Compound & Space group & Case & Theory & Remark & Result \\
\hline
o-HfO2 & Pca21 & Al-on-Hf substitution next to a F-on-O substitution, charge -1, spin 1/2, on the O site with 3 Hf at a mean 2.10 Å, about C1 symmetry, nucleus: Hf with 7 O at 2.04 to 2.27 Å, 5.94 Å from the atom with the most spin & DD-PBE0 on HSE06 geometries & this charge is never the stable one; the electron may be partly the host's own & net unpaired spin inside the atomic Voronoi polyhedron 0.004 electrons \\
monoclinic ZrO2 & P21/c & Pd on Zr's site, charge +1, spin 1/2, about C1 symmetry, nucleus: Pd with 6 O at 1.94 to 2.11 Å, part of the defect, 2.0 Å from the atom with the most spin & PBEsol on HSE06 geometries & a lower, rearranged state exists & net unpaired spin inside the atomic Voronoi polyhedron 0.159 electrons \\
4H-SiC & P63mc & Se-on-C substitution, 4H polytype, charge +1, spin 1/2, on the hexagonal site of C, about Cs symmetry, nucleus: Si with 4 C at 1.88 to 1.90 Å, 2.68 Å from the atom with the most spin & hybrid DFT (HSE06) & - & net unpaired spin inside the atomic Voronoi polyhedron 0.057 electrons; N_p↑ − N_p↓ in the atom's PAW sphere 0.003 electrons; integrated d spin density inside the atomic PAW sphere 0.013 electrons \\
alpha-Al2O3 & R-3c & interstitial Ta, charge -1, spin 1, about C1 symmetry, nucleus: Ta with 5 O at 2.14 to 2.23 Å and 2 Al at 2.34 Å, part of the defect and with the most spin & r2SCAN on HSE06 geometries & this charge is never the stable one; the ground state is unsure & net unpaired spin inside the atomic Voronoi polyhedron 1.214 electrons \\
zinc-blende SiGe & F-43m & Sn on Ge's site next to a vacancy of Si, an ordered alloy, charge 0, spin 1, about C3v symmetry, nucleus: Si with 4 Ge at 2.40 Å, 5.99 Å from the atom with the most spin, mean of 6 alike & r2SCAN on HSE06 geometries & the ground state is unsure; probably depends on the cell's size & net unpaired spin inside the atomic Voronoi polyhedron 0.012 electrons \\
w-AlN & - & Zr-on-Al substitution next to a N vacancy, charge -1, spin 1/2, about Cs symmetry, nucleus: Zr with 4 N at 2.12 to 2.86 Å, part of the defect and with the most spin & hybrid DFT (HSE06) & - & net unpaired spin inside the atomic Voronoi polyhedron 0.355 electrons; site-projected net spin of s character (PAW sphere) 0.025 electrons; N_p↑ − N_p↓ in the atom's PAW sphere 0.018 electrons; integrated d spin density inside the atomic PAW sphere 0.162 electrons; f-orbital spin population in the atom's PAW sphere 0.001 electrons \\
tetragonal rutile SnO2 & - & Pt-on-Sn substitution, charge +1, spin 1/2, about D2h symmetry, nucleus: Pt with 6 O at 1.94 to 2.00 Å, part of the defect and with the most spin & r2SCAN on HSE06 geometries & - & net unpaired spin inside the atomic Voronoi polyhedron 0.400 electrons \\
sinoite (Si2N2O) & - & F-on-O substitution next to N on the O site, charge +1, spin 1/2, about Cs symmetry, nucleus: Si with 4 N at 1.70 to 1.74 Å, 1.7 Å from the atom with the most spin, mean of 2 alike & r2SCAN on HSE06 geometries & - & net unpaired spin inside the atomic Voronoi polyhedron -0.002 electrons \\
tetragonal SrTiO3 & I4/mcm & Mn on Ti's site, charge 0, spin 3/2, about C1 symmetry, nucleus: Mn with 6 O at 1.86 to 1.96 Å, part of the defect and with the most spin & PBEsol on HSE06 geometries & some of the distortion may be the host's own; its structure isn't quite that of the measured centre & net unpaired spin inside the atomic Voronoi polyhedron 2.583 electrons \\
zinc blende GaAs & - & O-on-As substitution next to a Te-on-As substitution, charge +1, spin 1/2, about C1 symmetry, nucleus: Ga with 3 As at 2.46 Å, with the most spin & r2SCAN on HSE06 geometries & this charge is never the stable one & net unpaired spin inside the atomic Voronoi polyhedron 0.370 electrons \\
diamond cubic Si & Fd-3m & Se on Si's site next to interstitial O, charge +1, spin 1/2, about Cs symmetry, nucleus: Si with 3 Si at 2.34 Å and 1 Se at 2.43 Å, 4.22 Å from the atom with the most spin & DD-PBE0 on HSE06 geometries & probably depends on the cell's size & net unpaired spin inside the atomic Voronoi polyhedron 0.064 electrons \\
rutile GeO2 & P42/mnm & Si-on-Ge substitution next to an O vacancy, charge +1, spin 1/2, about C2v symmetry, nucleus: Si with 5 O at 1.67 to 1.76 Å, part of the defect, 3.76 Å from the atom with the most spin & DD-PBE0 on HSE06 geometries & this charge is never the stable one & net unpaired spin inside the atomic Voronoi polyhedron 0.030 electrons \\
beta-Si3N4 & - & B-on-Si substitution next to a Hf-on-Si substitution, charge 0, spin 1/2, about Cs symmetry, nucleus: Si with 4 N at 1.73 to 1.76 Å, 3.2 Å from the atom with the most spin, mean of 2 alike & DD-PBE0 on HSE06 geometries & - & net unpaired spin inside the atomic Voronoi polyhedron 0.000 electrons \\
ordered Hf0.5Zr0.5O2 & Pc & Al-on-Hf substitution next to a Ta-on-Hf substitution, polar orthorhombic phase, Hf and Zr in alternate (001) planes, charge +1, spin 1/2, about C1 symmetry, nucleus: Hf with 7 O at 2.02 to 2.47 Å, 2.47 Å from the atom with the most spin & hybrid DFT (HSE06) & - & net unpaired spin inside the atomic Voronoi polyhedron -0.006 electrons; integrated d spin density inside the atomic PAW sphere -0.006 electrons \\
alpha-quartz SiO2 & P3221 & S-on-O substitution next to a Sn-on-Si substitution, charge +1, spin 1/2, about C1 symmetry, nucleus: Si with 3 O at 1.58 to 1.59 Å and 1 S at 2.17 Å, 2.17 Å from the atom with the most spin & PBEsol on HSE06 geometries & - & net unpaired spin inside the atomic Voronoi polyhedron 0.000 electrons \\
beta-Ga2O3 & C2/m & Cd-on-Ga substitution, charge +1, spin 1, on the Ga site with 6 O at a mean 2.00 Å, about Cs symmetry, nucleus: O with 3 Ga at 1.89 to 2.13 Å and 1 Cd at 2.13 Å, 2.99 Å from the atom with the most spin & r2SCAN on HSE06 geometries & - & net unpaired spin inside the atomic Voronoi polyhedron 0.247 electrons \\
C & Fd-3m & Co on C's site, charge -2, spin 3/2, about Td symmetry, nucleus: Co with 4 C at 1.78 Å, part of the defect and with the most spin & DD-PBE0 on HSE06 geometries & - & net unpaired spin inside the atomic Voronoi polyhedron 1.914 electrons \\
wurtzite GaN & P63mc & Mn-on-Ga substitution next to the N self-interstitial, charge 0, spin 5/2, about C1 symmetry, nucleus: Mn with 5 N at 1.89 to 2.07 Å, part of the defect and with the most spin & r2SCAN on HSE06 geometries & a state with opposed spins is lower; not HSE06's ground state & net unpaired spin inside the atomic Voronoi polyhedron 3.760 electrons \\
A-La2O3 & - & Ti-on-La substitution, charge +2, spin 1/2, about Cs symmetry, nucleus: La with 7 O at 2.33 to 2.76 Å, 2.76 Å from the atom with the most spin, mean of 2 alike & hybrid DFT (HSE06) & - & net unpaired spin inside the atomic Voronoi polyhedron -0.004 electrons; integrated d spin density inside the atomic PAW sphere -0.002 electrons \\
HfSiO4 & I41/amd & La-on-Hf substitution next to a P-on-Si substitution, charge +1, spin 1/2, about C2v symmetry, nucleus: P with 4 O at 1.53 to 1.54 Å, part of the defect, 5.31 Å from the atom with the most spin & hybrid DFT (HSE06) & - & net unpaired spin inside the atomic Voronoi polyhedron 0.000 electrons \\
diamond-cubic Ge & - & substitutional Ga atom next to a monovacancy, at the measured lattice, charge -2, spin 1/2, about Cs symmetry, nucleus: Ge with 4 Ge at 2.45 to 2.47 Å, 4.3 Å from the atom with the most spin, mean of 2 alike & DD-PBE0 on HSE06 geometries & probably depends on the cell's size; sensitive to the k-mesh & net unpaired spin inside the atomic Voronoi polyhedron 0.031 electrons \\
cubic Y2O3 & Ia-3 & N-on-O substitution next to an Y vacancy, charge 0, spin 1, on the Y site with 6 O at a mean 2.28 Å, about C1 symmetry, nucleus: O with 4 Y at 2.29 to 2.31 Å, 3.71 Å from the atom with the most spin & r2SCAN on HSE06 geometries & - & net unpaired spin inside the atomic Voronoi polyhedron 0.005 electrons \\
zinc blende GaP & - & Sb-on-Ga substitution, charge -1, spin 1/2, about C3v symmetry, nucleus: Ga with 4 P at 2.36 Å, 8.34 Å from the atom with the most spin, mean of 3 alike & hybrid DFT (HSE06) & - & net unpaired spin inside the atomic Voronoi polyhedron 0.005 electrons; site-projected net spin of s character (PAW sphere) 0.002 electrons; N_p↑ − N_p↓ in the atom's PAW sphere 0.003 electrons \\
zinc-blende InP & F-43m & P on In's site next to P on In's site, charge -1, spin 1/2, about C1 symmetry, nucleus: In with 4 P at 2.55 to 2.58 Å, 4.41 Å from the atom with the most spin & r2SCAN on HSE06 geometries & this charge is never the stable one & net unpaired spin inside the atomic Voronoi polyhedron 0.025 electrons \\
wurtzite ZnO & P63mc & Ni on Zn's site, charge 0, spin 1, about Cs symmetry, nucleus: Ni with 4 O at 1.96 to 1.99 Å, part of the defect and with the most spin & r2SCAN on HSE06 geometries & - & net unpaired spin inside the atomic Voronoi polyhedron 1.719 electrons \\